{"compound": "CF2 on 1 ML H-capped Si(111) (one H atop each top Si)", "system": "molecular adsorption, coverage 0.87 nm⁻²", "method": "RPBE-D3//r2SCAN+rVV10", "remark": "not checked against measurements; at best metastable, as a reacted form is lower in r2SCAN+rVV10", "adsorption energy (negative if bound) [eV]": -0.07}
{"compound": "3-hexyne adsorbed on bare Ru(0001)", "system": "coverage 0.99 per nm², intact", "method": "rev-vdW-DF2", "remark": "the same calculation in r2SCAN+rVV10 missed its lab check", "adsorption energy (negative if bound) [eV]": -3.23}
{"compound": "Cl adsorbed on the Al/Ni-terminated (110) surface of NiAl with 10.7 preadsorbed O atoms per nm²", "system": "0.94 nm² surface supercell", "method": "r2SCAN+rVV10//rev-vdW-DF2", "remark": "the same calculation in rev-vdW-DF2 missed its lab check on clean surfaces; the surface itself rearranges", "adsorption energy (negative if bound) [eV]": -3.60, "change in adsorption energy from the clean surface (positive if weaker) [eV]": -0.15}
{"compound": "Mo(CH2CHCH2)Cp(CO)2 adsorbed on Mo(321)", "method": "r2SCAN+rVV10//rev-vdW-DF2", "remark": "the same calculation in rev-vdW-DF2 missed its lab check; some starts fell apart, so it may be short-lived", "adsorption energy (negative if bound) [eV]": -6.36, "formation energy (against Mo(s), CH4(g), H2O(g) and H2(g)) [eV]": 7.75}
{"compound": "NH/RuAl(110), clean surface", "system": "molecular adsorption, coverage 1.00 nm⁻²", "method": "r2SCAN+rVV10", "remark": "this method missed its lab check", "adsorption energy (negative if bound) [eV]": -5.04}
{"compound": "AlMe3 adsorbed on α-quartz SiO2(0001) with 9.7 F per nm²", "system": "molecular adsorption, coverage 0.70 nm⁻²", "method": "HSE06-D3//r2SCAN+rVV10", "remark": "not checked against measurements; counts from the monomer, though the vapour can be largely dimers; at best metastable, as a reacted form is lower in r2SCAN+rVV10", "adsorption energy (negative if bound) [eV]": -0.46}
{"compound": "AlCl3 adsorbed on fluorinated MgO(111), with 13.1 bridging F per nm²", "system": "molecular adsorption, coverage 1.09 nm⁻²", "method": "RPBE-D3//r2SCAN+rVV10", "remark": "not checked against measurements; counts from the monomer, though the vapour can be largely dimers", "adsorption energy (negative if bound) [eV]": -0.57}
{"compound": "SiCl3I on the silicon-terminated (021) surface of C49-phase TiSi2 (lattice parameters a < c < b)", "method": "r2SCAN+rVV10//rev-vdW-DF2", "remark": "the same calculation in rev-vdW-DF2 missed its lab check", "adsorption energy (negative if bound) [eV]": -0.44, "formation energy (against HCl(g), SiH4(g), HI(g) and H2(g)) [eV]": -3.58}
{"compound": "AlEt3 adsorbed on TiN(111), with a full layer of NH in the places of the next N", "system": "molecular adsorption, coverage 1.08 nm⁻²", "method": "vdW-DF2", "remark": "not checked against measurements; an idealized termination; counts from the monomer, though the vapour can be largely dimers", "adsorption energy (negative if bound) [eV]": -0.57}
{"compound": "SiH2Cl2 precursor or reactant on an unpassivated cubic TaN (100) surface, distorted", "system": "molecular adsorption, coverage 0.65 nm⁻²", "method": "RPA@PBEsol//r2SCAN+rVV10", "remark": "not checked against measurements; the program warned about an electronic state; the thin slab distorts; the surface is metastable, as it has a lower form; at best metastable, as a reacted form is lower in r2SCAN+rVV10", "adsorption energy (negative if bound) [eV]": -2.22}
{"compound": "Al(CH2CHCH2)I2 on the Al/Ir-terminated (110) surface of IrAl", "method": "r2SCAN+rVV10//rev-vdW-DF2", "remark": "the same calculation in rev-vdW-DF2 missed its lab check", "adsorption energy (negative if bound) [eV]": -4.19, "formation energy (against Al(s), CH4(g), HI(g) and H2(g)) [eV]": -2.44}
{"compound": "F2 adsorbed on a freestanding graphene sheet", "system": "molecular adsorption, coverage 0.77 nm⁻²", "method": "rev-vdW-DF2//r2SCAN+rVV10", "remark": "not checked against measurements; at best metastable, as a reacted form is lower in r2SCAN+rVV10", "adsorption energy (negative if bound) [eV]": -0.43}
{"compound": "PCl3 adsorbed on fluorinated α-Al2O3(0001), with 15.3 bridging F per nm²", "system": "coverage 0.73 per nm², intact", "method": "ωB97M-V//r2SCAN+rVV10", "remark": "not checked against measurements", "adsorption energy (negative if bound) [eV]": -0.33}
{"compound": "AlF2I adsorbed on the Al-terminated (110) surface of γ-TiAl", "method": "optB88-vdW//rev-vdW-DF2", "remark": "the same calculation in rev-vdW-DF2 missed its lab check", "adsorption energy (negative if bound) [eV]": -2.31, "formation energy (against Al(s), HF(g), HI(g) and H2(g)) [eV]": -6.00}
{"compound": "SiCl3OC(CH3)(CHC(CH3)(O))/NiSi2(111) (Si-terminated)", "method": "RPBE//rev-vdW-DF2", "remark": "the same calculation in rev-vdW-DF2 missed its lab check; a lower, chelated state may have been missed", "adsorption energy (negative if bound) [eV]": -0.04, "formation energy (against CH4(g), H2O(g), SiH4(g), HCl(g) and H2(g)) [eV]": 4.01}
{"compound": "tricarbonyl(1,3-cyclohexadiene)ruthenium adsorbed on β-Si3N4(0001) with 6.0 NH2 and 6.0 NH per nm²", "system": "molecular adsorption, coverage 0.67 nm⁻²", "method": "rev-vdW-DF2//r2SCAN+rVV10", "remark": "not checked against measurements", "adsorption energy (negative if bound) [eV]": -0.52}
{"compound": "HiPr-amd adsorbed on Co(0001)", "system": "HiPr-amd: N,N'-diisopropylacetamidine", "method": "RPBE//rev-vdW-DF2", "remark": "the same calculation in rev-vdW-DF2 missed its lab check", "adsorption energy (negative if bound) [eV]": 1.00, "formation energy (against CH4(g), NH3(g) and H2(g)) [eV]": 9.25}
{"compound": "hexafluoroacetylacetone (enol) adsorbed on bare Ge(100), with buckled dimers (p(2×2))", "system": "molecular adsorption, coverage 0.78 nm⁻²", "method": "r2SCAN+rVV10", "remark": "this method missed its lab check", "adsorption energy (negative if bound) [eV]": -1.87}
{"compound": "Si2H6 on fluorinated monoclinic ZrO2(-111) with 18.0 F/nm²", "system": "molecular adsorption, coverage 0.75 nm⁻²", "method": "HSE06-D3//r2SCAN+rVV10", "remark": "not checked against measurements; the surface is metastable, as it has a lower form", "adsorption energy (negative if bound) [eV]": -0.56}
{"compound": "atomic F adsorbed on bare rutile TiO2(110)", "system": "coverage 0.87 per nm²", "method": "r2SCAN+rVV10", "remark": "not checked against measurements; a self-trapped state could be lower; the gap nearly closes, so it's sensitive to the cell and method; depends on the slab's thickness", "adsorption energy (negative if bound) [eV]": -2.51, "adsorption energy (against half a free F2 molecule) [eV]": -1.65}
{"compound": "ring fragment cyclo[C(CH2CH3)(SiH3)CHCHCHCH] adsorbed on the Si-terminated CoSi2(111) facet", "method": "RPBE//rev-vdW-DF2", "remark": "the same calculation in rev-vdW-DF2 missed its lab check", "adsorption energy (negative if bound) [eV]": 0.38, "formation energy (against CH4(g), SiH4(g) and H2(g)) [eV]": 8.71}
{"compound": "RhCl(CO)2 on the (111) surface of rhodium precovered with 11.9 hydrogen atoms per nm²", "system": "1.01 nm² surface supercell", "method": "RPBE//rev-vdW-DF2", "remark": "the same calculation in rev-vdW-DF2 missed its lab check on clean surfaces", "adsorption energy (negative if bound) [eV]": -1.21, "change in adsorption energy from the clean surface (positive if weaker) [eV]": 0.71}
{"compound": "adsorbed C2H4 on Al-terminated Al3Ti(110)", "method": "rev-vdW-DF2", "remark": "this method missed its lab check", "adsorption energy (negative if bound) [eV]": -0.48, "formation energy (against CH4(g) and H2(g)) [eV]": 1.88}
{"compound": "H2O adsorbed at the bare (010) face of α-MoO3", "system": "molecular adsorption, coverage 0.77 nm⁻²", "method": "RPBE-D3//r2SCAN+rVV10", "adsorption energy (negative if bound) [eV]": -0.21}